PET-OMAD-S+D3(BJ) (machine-learned potential) gives Cl (Cmce) (remark: doubtful: it relaxed to a cell whose proportions differ from the given one's by over 8%) a total-energy difference E − E_I4̄3m of -134.9 meV atom⁻¹. optB88-vdW+SOC predicts that OsCl2F6 (R-3) has a largest local magnetic moment (spin contribution) of 1.414 μB and a max. abs. orbital moment on a single atom of 0.366 μB. optB86b-vdW predicts that Ni₄PtMn₂Fe (Pmmm) (remark: not the ground state; doubtful: it includes the strain energy of another functional's geometry) has an enthalpy of formation of -0.07 eV atom⁻¹. MACE-MPA-0 (machine-learned potential) predicts that Ir₂W₃Ta (Cmmm) (remark: without LO-TO splitting) has a highest optical phonon frequency at Γ of 187 cm⁻¹. HSE06 predicts that ZnMnF₄ (C2/c) has an atomic volume of 11.9 A^3/atom. DD-RSH-CAM gives Al₄Mg₄CaSrN₈ (P1) a calculated E_gap of 3.93 eV. vdW-DF gives Fe₃N₂ (I4/mmm) (NM calculation) a density of states N(E) averaged over approximately EF ± 0.4 eV of 1.617 states/eV per atom. HSE06 predicts that SnO (Pca2₁) (+3% axial strain along [100] at fixed cross-section) has a calculated E_gap of 2.24 eV. As measured, unstrained SnO (P4/nmm) has a band gap of 0.7 eV (indirect, approximate).